According to r2SCAN, Ta₃Ti₂CoO₁₂ (Cmm2, #35) has a crystal density of 7.34 g cm⁻³ and a crystal binding energy relative to isolated atoms of 6.96 eV/atom.
According to r2SCAN+D4, rhombohedral Bi2Te3 (R-3m) has a crystal density of 7.50 g cm⁻³ and an E_compound − E_competing phases of -64 meV per atom. Experimentally, Bi2Te3 (R-3m) has a density of 7.86 g/cm³ (tetradymite structure, from X-ray cell).
According to r2SCAN+rVV10, MgFeRu3Os2Al2Si7 (P-1) has a crystal density of 7.70 g cm⁻³, an E_compound − E_competing phases of 18 meV per atom and a crystal binding energy relative to isolated atoms of 5.86 eV/atom.
According to r2SCAN+rVV10, Ta3AsSe (I4mm) has a crystal density of 12.65 g cm⁻³, a crystal binding energy relative to isolated atoms of 6.69 eV/atom and a DOS at E_F of 0.373 per eV per atom.
At the r2SCAN+U level, Mo₂CrNaO₈ (C2/c, #15) shows a crystal density of 3.77 g cm⁻³ and an E_compound − E_competing phases of -2 meV per atom.
According to r2SCAN+rVV10, NbRbSe₂ (P6₃/mmc, #194) has a crystal density of 5.88 g cm⁻³, an E_compound − E_competing phases of 63 meV per atom and a crystal binding energy relative to isolated atoms of 4.39 eV/atom.
According to r2SCAN, InAlF4 (C2/c) has a crystal density of 4.50 g cm⁻³, an E_compound − E_competing phases of 22 meV per atom and a crystal binding energy relative to isolated atoms of 4.77 eV/atom.
At the r2SCAN level, Zn3V2O8 (P4332) shows a crystal density of 4.91 g cm⁻³ and a crystal binding energy relative to isolated atoms of 4.94 eV/atom. Experimentally, Zn3V2O8 (Cmce) has a density of 5000 kg/m³, or 5 g/cm³.
According to r2SCAN, Ta2Mo2C3 (C2/m) has a crystal density of 11.74 g cm⁻³, an E_compound − E_competing phases of 44 meV per atom, a crystal binding energy relative to isolated atoms of 7.55 eV/atom and a DOS at E_F of 0.40 per eV per atom.
At the r2SCAN+rVV10 level, Ge11Sb (P-4m2) shows a crystal density of 5.33 g cm⁻³, an E_compound − E_competing phases of 97 meV per atom, a crystal binding energy relative to isolated atoms of 3.86 eV/atom and a DOS at E_F of 0.32 per eV per atom.
At the r2SCAN level, RuNi₇Zr₈Si₈ (Pm, #6) shows a crystal density of 6.76 g cm⁻³, a crystal binding energy relative to isolated atoms of 6.00 eV/atom and a DOS at E_F of 0.536 per eV per atom.
According to r2SCAN, Sc₃CO₂ (C2/c, #15) has a crystal density of 4.28 g cm⁻³, an E_compound − E_competing phases of -32 meV per atom, a crystal binding energy relative to isolated atoms of 6.79 eV/atom and a DOS at E_F of 0.22 per eV per atom.